Hg_{Ga} in GaP (spin-polarized, total moment 1 μB at charge state 0 and 0 μB at charge state -1) was studied in DD-r²SCAN (remark: depends on the cell's size), where its acceptor ionization energy (−/0) equals 0.25 eV and its (−/0) defect level below the bottom of the conduction band equals 2.11 eV.
Within HSE, Mo_{i} in α-Al2O3 (R-3c) (spin-polarized, total moment 1 μB at charge state -1 and 0 μB at charge state -2) (remark: one charge is never the lowest (negative U)) is found to have a (2−/−) defect level above the top of the valence band of 6.71 eV and a (2−/−) defect level below the bottom of the conduction band of 1.40 eV.
Within HISS, C on O's site in HfO2 (Pca21) (on the O site with 3 Hf neighbours at a mean 2.10 Å, net spin 1 μB at charge +1 and 0 μB at charge 0, in a metastable form at charge +1) (remark: this method missed its lab check) is found to have a (0/+) defect level above the top of the valence band of 3.72 eV and a donor ionization energy (0/+) of 3.25 eV.
Within r²SCAN+rVV10, NO on P's site in free-standing monolayer phosphorene (remark: the carrier is lower when delocalised; such values missed their lab check) is found to have an acceptor ionization energy (−/0) of 1.57 eV, a (−/0) defect level below the bottom of the conduction band of -0.54 eV and an ε(0/-1) vs. vacuum of -3.62 eV.
Within r²SCAN+rVV10 with HSE06 band edges, Ta_{Mg} in MgZnSe2 (P-4m2) (ordered alloy) (remark: spin-orbit coupling matters here, and is left out; less sure for a partly filled d or f shell; an unsure finite-size correction; the host's gap may be too narrow) is found to have a (2+/3+) defect level above the top of the valence band of 0.64 eV and a (2+/3+) defect level below the bottom of the conduction band of 2.30 eV.
Within HSE, N on O's site in hexagonal La2O3 (P-3m1) (net spin 0 μB at charge +1 and 1 μB at charge 0, in a metastable form at charge +1) (remark: one charge is never the lowest (negative U); a lower electronic state was found; the host itself traps this carrier about as well) is found to have a (0/+) defect level above the top of the valence band of 0.10 eV and a donor ionization energy (0/+) of 5.14 eV.
A vacancy of Si next to interstitial H in beta-Si3N4 (P63/m) (net spin 0 μB at charge -1 and 1 μB at charge -2, in a metastable form at charge -1) was studied in HSE (remark: a lower electronic state was found; one charge is never the lowest (negative U)), where its (2−/−) defect level above the top of the valence band equals 0.65 eV and its (2−/−) defect level below the bottom of the conduction band equals 5.12 eV.
Within DD-RSH-CAM, C on F's site in α-AlF3 (R-3c) (remark: an unsure finite-size correction; the host's gap may be too wide) is found to have a (3+/5+) defect level above the top of the valence band of 6.19 eV and a (3+/5+) defect level below the bottom of the conduction band of 9.34 eV.
Cr_{Al} in Ga7AlAs8 (F-43m) (ordered alloy) was studied in HSE (remark: spin-orbit coupling matters here, and is left out; less sure for a partly filled d or f shell; this method missed its lab check), where its (0/+) defect level above the top of the valence band equals 0.14 eV, its donor ionization energy (0/+) equals 1.34 eV, its acceptor ionization energy (−/0) equals 0.66 eV and its (−/0) defect level below the bottom of the conduction band equals 0.83 eV.
Within DD-r²SCAN, Li on Al's site in wurtzite AlN (P63mc) (net spin 3 μB at charge +1 and 2 μB at charge 0, in a metastable form at charge 0) (remark: the spin is unsure) is found to have a (0/+) defect level above the top of the valence band of 1.04 eV and a donor ionization energy (0/+) of 5.60 eV.
Mn_{Hf} in hafnon (HfSiO4) (spin-polarized, total moment 5 μB at charge state +2 and 4 μB at charge state +1) was studied in HSE (remark: the spin is unsure), where its (+/2+) defect level above the top of the valence band equals 0.28 eV and its (+/2+) defect level below the bottom of the conduction band equals 6.96 eV.
V_{Ge} in rutile GeO2 (P4_2/mnm) (spin-polarized, total moment 1 μB at charge state -3 and 0 μB at charge state -4) was studied in DD-r²SCAN, where its (4−/3−) defect level above the top of the valence band equals 2.75 eV and its (4−/3−) defect level below the bottom of the conduction band equals 2.25 eV.
Co_{Ti} in rutile TiO2 (P4_2/mnm) was studied in HSE (remark: less sure for a partly filled d or f shell; the host's gap is unsure; this method missed its lab check), where its (0/+) defect level above the top of the valence band equals 0.28 eV and its donor ionization energy (0/+) equals 3.14 eV.
Within r²SCAN+rVV10 on r²SCAN geometries, interstitial Rh in a-Si:H with 10 at.% H (average of the lowest-energy sites of the cells) (remark: not checked against measurements; a learned potential made the glass; a charge between them is left out, as it didn't stay on the guest) is found to have a (−/+) defect level above the top of the valence band of 0.54 eV.
Si_{Se} in Ge4SeS3 (P-1) (ordered alloy) was studied in HSE (remark: a charge may not be stable), where its (2+/4+) defect level above the top of the valence band equals 0.13 eV, its (2+/4+) defect level below the bottom of the conduction band equals 1.50 eV, its (+/2+) defect level above the top of the valence band equals 0.33 eV, its (+/2+) defect level below the bottom of the conduction band equals 1.31 eV, its (0/+) defect level above the top of the valence band equals 0.39 eV and its donor ionization energy (0/+) equals 1.24 eV.
Within r²SCAN+rVV10 with spin–orbit coupling, Si-for-Ge substitution in suspended single-layer GeS with puckered (phosphorene-like) structure (remark: such values missed their lab check) is found to have a (+/2+) defect level above the top of the valence band of -1.08 eV, a (+/2+) defect level below the bottom of the conduction band of 3.04 eV, an ε(+2/+1) vs. vacuum of -6.42 eV, a (0/+) defect level above the top of the valence band of -0.06 eV, a donor ionization energy (0/+) of 2.01 eV and an ε(+1/0) vs. vacuum of -5.39 eV.
Within r²SCAN, Au_{Hf} in HfZrO4 (Pc) (spin-polarized, total moment 1 μB at charge state -2 and 0 μB at charge state -3) (remark: it has rearranged away from the named sites; this method missed its lab check) is found to have a (3−/2−) defect level above the top of the valence band of 2.63 eV and a (3−/2−) defect level below the bottom of the conduction band of 1.84 eV.
N_{O} in Dy2O3 (Ia-3) was studied in HSE (remark: the host's gap may be too narrow; not checked against measurements; 4f levels left out), where its (2+/4+) defect level above the top of the valence band equals 1.21 eV and its (2+/4+) defect level below the bottom of the conduction band equals 4.25 eV.
Na_{Mo} in 3R-MoS2 was studied in HSE, where its acceptor ionization energy (−/0) equals 0.07 eV.
Within r²SCAN, Au on Si's site next to Sn on Si's site in diamond cubic Si (Fd-3m) (net spin 2 μB at charge +1 and 1 μB at charge 0) (remark: the spin is unsure; this method missed its lab check) is found to have a (0/+) defect level above the top of the valence band of 0.17 eV and a donor ionization energy (0/+) of 0.60 eV.
The F_{C}–V_{C} center in 4H-SiC (kk configuration on C sites, total magnetic moment 0 μ_B for q = +3 and 1 μ_B for q = +2, metastable configuration for q = +3) was studied in HISS (remark: this method missed its lab check), where its (2+/3+) defect level above the top of the valence band equals 1.25 eV and its (2+/3+) defect level below the bottom of the conduction band equals 2.43 eV.
Within r²SCAN+rVV10 with HSE06 band edges, Au_{Al} in In3AlAs4 (P-43m) (ordered alloy) (remark: spin-orbit coupling matters here, and is left out; less sure for a partly filled d or f shell; a lower state may be missing) is found to have an acceptor ionization energy (−/0) of 0.52 eV and a (−/0) defect level below the bottom of the conduction band of 0.52 eV.
an added Ni atom in a-Zn2SiO4 (average of the lowest-energy sites of the cells) was studied in PBEsol on r²SCAN geometries (remark: not checked against measurements; a learned potential made the glass; charge or spin leaves the guest in some cells), where its (0/+) defect level above the top of the valence band equals 1.71 eV.
an extra Co atom in amorphous Al3O3N (mean over cells' lowest sites) was studied in DD-PBE0 on r²SCAN geometries (remark: not checked against measurements; a learned potential made the glass), where its (2+/3+) defect level above the top of the valence band equals 1.31 eV, its (+/2+) defect level above the top of the valence band equals 2.89 eV, its (0/+) defect level above the top of the valence band equals 4.74 eV and its acceptor ionization energy (−/0) equals 4.86 eV.